Computed values

Zn₃Cd₃S₄Se₂ in P3m1, No. 156, -1% (0001) biaxial strain | GGA-PBE | strain normal to the (0001) plane: 0.690 %
Nb₃VS₄Se₄ in P-3m1, No. 164, -2% (0001) biaxial strain | PBE+D3(BJ) | strain normal to the (0001) plane: 1.135 %
Ga₂NP in P3m1, No. 156, -3% (0001) biaxial strain | GGA-PBE | strain normal to the (0001) plane: 1.427 %
Al2PAs in R3m, +3% biaxial strain in the (0001) plane | GGA-PBEsol | strain normal to the (0001) plane: -1.558 %
AlTi₆SiC₄ in P-6m2, No. 187, +1% (0001) biaxial strain | GGA-PBE | strain normal to the (0001) plane: -0.511 %
ordered HgS₀.₅Se₀.₅ in P3m1, No. 156, -2.25% (0001) biaxial strain | GGA-PBE | strain normal to the (0001) plane: 1.904 %
Al₂SnGeO₆ in R3, No. 146, +1.2% (0001) biaxial strain | GGA-PBEsol | strain normal to the (0001) plane: -0.669 %
Rh₂Ir in P-3m1, No. 164, -1.6% (0001) biaxial strain | GGA-PBE | strain normal to the (0001) plane: 0.879 %
MnRuAs in P-62m, +3% biaxial strain in the (0001) plane | GGA-PBEsol | strain normal to the (0001) plane: -4.020 %
CuTi in P-6m2, No. 187, -2.4% (0001) biaxial strain | GGA-PBEsol | strain normal to the (0001) plane: 1.437 %
Al₂Sc₅N₇ in R-3m, No. 166, +1% (0001) biaxial strain | GGA-PBE | strain normal to the (0001) plane: -0.368 %
ordered SnS₀.₂Se₀.₈ in R-3m, No. 166, -0.5% (0001) biaxial strain | GGA-PBEsol | strain normal to the (0001) plane: 0.570 %
Ga5InN6 in P3m1, -1% biaxial strain in the (0001) plane | r²SCAN | strain normal to the (0001) plane: 0.509 %
TaHfVSe₆ in P3m1, No. 156, -1.5% (0001) biaxial strain | PBE+D3(BJ) | strain normal to the (0001) plane: 0.871 %
Ni₂Co₄FeMn in P3m1, No. 156, +2% (0001) biaxial strain | GGA-PBEsol | strain normal to the (0001) plane: -1.097 %
ordered Sn₀.₃₇₅Ge₀.₆₂₅ in P3m1, No. 156, -1% (0001) biaxial strain | GGA-PBEsol | strain normal to the (0001) plane: 0.393 %
Fe₃Y in R-3m, No. 166, -1.6% (0001) biaxial strain | GGA-PBE | strain normal to the (0001) plane: 1.065 %
SnAl₃IrMn₃ in P-6m2, No. 187, -1.6% (0001) biaxial strain | GGA-PBE | strain normal to the (0001) plane: 1.011 %
ZrTaSi₂ in R-3m, No. 166, +1% (0001) biaxial strain | GGA-PBEsol | strain normal to the (0001) plane: -1.556 %
ZnMnO₃ in R32, No. 155, -3% (0001) biaxial strain | GGA-PBEsol | strain normal to the (0001) plane: 3.042 %
ordered AlSe₀.₇₅S₀.₂₅ in P3m1, No. 156, -0.5% (0001) biaxial strain | PBE+D3(BJ) | strain normal to the (0001) plane: 0.277 %
AlGa₅N₆ in R3, No. 146, -2.4% (0001) biaxial strain | r²SCAN | strain normal to the (0001) plane: 1.151 %
TaBiCd₂O₆ in R-3, No. 148, -3% (0001) biaxial strain | GGA-PBE | strain normal to the (0001) plane: 3.384 %
Ga2AlSb3 in P3m1, -0.8% biaxial strain in the (0001) plane | GGA-PBE | strain normal to the (0001) plane: 0.295 %